Computed values

Within r2SCAN, C on P's site next to Sn on In's site in zinc-blende InP (F-43m) (charge 0) (remark: such values missed their lab check, which had only other elements; one k-point can split like atoms by about 0.3 eV) is found to have a mean initial-state In 3d binding energy shift of 3 atoms at 2.8 Å from the defect centre, relative to the pristine crystal of -0.08 eV, a mean initial-state P 2p binding energy shift of 3 atoms at 3.2 Å from the defect centre, relative to the pristine crystal of 0.29 eV, a mean initial-state P 2p binding energy shift of 6 atoms at 4.3 Å from the defect centre, relative to the pristine crystal of -0.06 eV, a mean initial-state P 2p binding energy shift of 2 atoms at 5.1 Å from the defect centre, relative to the pristine crystal of -0.07 eV, a mean initial-state In 3d binding energy shift of 3 atoms at 5.3 Å from the defect centre, relative to the pristine crystal of 0.14 eV and a mean initial-state In 3d binding energy shift of 2 atoms at 5.9 Å from the defect centre, relative to the pristine crystal of -0.09 eV.